Simulation summary

Crystal, Symmetry, Method, Result
Ba₂Zn₃Al, Fmmm, r2SCAN, nearest-neighbour Zn–Al distance 2.55 Å; nearest-neighbour Ba–Zn distance 3.53 Å
Ti3CoRh2, P4/mmm, r2SCAN, nearest-neighbour Ti–Co distance 2.60 Å; nearest-neighbour Ti–Rh distance 2.66 Å
MgRh₃Ge₇, R3̄c, r2SCAN, nearest-neighbour Rh–Ge distance 2.51 Å; nearest-neighbour Mg–Rh distance 3.15 Å
Ba3YbInS6, R-3c, r2SCAN+rVV10, nearest-neighbour In–S distance 2.62 Å; nearest-neighbour Yb–S distance 2.75 Å; nearest-neighbour Ba–S distance 3.16 Å